Simulation summary

Formula	Space group	Theory	Calculated bandgap [eV]
Al1 H6 K1 Mg1	P312, No. 149	hybrid DFT (HSE06)	4.15
Au2 Pb1 S2	P4<sub>1</sub>2<sub>1</sub>2, No. 92	hybrid DFT (HSE06)	2.12
SrAu2O4	I41/a	hybrid DFT (HSE06)	3.26
zero-dimensional perovskite Cs<sub>4</sub>SnBr<sub>6</sub>	-	r2SCAN+rVV10	3.55